DFT results

| compound | symmetry | method | result |
|---|---|---|---|
| CdGeO5Ti | C2/c, no. 15 | r²SCAN | ⟨q_Bader⟩(Cd) 1.41 e; ⟨q_Bader⟩(Ti) 2.40 e; ⟨q_Bader⟩(Ge) 2.47 e; ⟨q_Bader⟩(O) -1.26 e |
| CeSe3Y | Cmcm, no. 63 | r2SCAN+rVV10 | ⟨q_Bader⟩(Ce) 1.83 e; ⟨q_Bader⟩(Y) 1.95 e; ⟨q_Bader⟩(Se) -1.26 e |
| CuGeZr2 | P2_1/m, no. 11 | r²SCAN | ⟨q_Bader⟩(Zr) 1.43 e; ⟨q_Bader⟩(Cu) -1.31 e; ⟨q_Bader⟩(Ge) -1.55 e |
| ordered SrTe0.25S0.75 | R-3m, no. 166 | r2SCAN+rVV10 | ⟨q_Bader⟩(Sr) 1.51 e; ⟨q_Bader⟩(Te) -1.44 e; ⟨q_Bader⟩(S) -1.53 e |
| Ag2F5Hg | C2/c, no. 15 | r²SCAN | ⟨q_Bader⟩(Ag) 1.04 e; ⟨q_Bader⟩(Hg) 1.33 e; ⟨q_Bader⟩(F) -0.68 e |
| Sc4Se3Si | I4/mmm, no. 139 | r²SCAN | ⟨q_Bader⟩(Sc) 1.60 e; ⟨q_Bader⟩(Si) -1.97 e; ⟨q_Bader⟩(Se) -1.48 e |
| O6PbV2 | Pnma, no. 62 | r²SCAN | ⟨q_Bader⟩(Pb) 1.56 e; ⟨q_Bader⟩(V) 2.29 e; ⟨q_Bader⟩(O) -1.02 e |
| MnPdZr4 | P4/mcc, no. 124 | r²SCAN | ⟨q_Bader⟩(Zr) 0.75 e; ⟨q_Bader⟩(Mn) -1.42 e; ⟨q_Bader⟩(Pd) -1.58 e |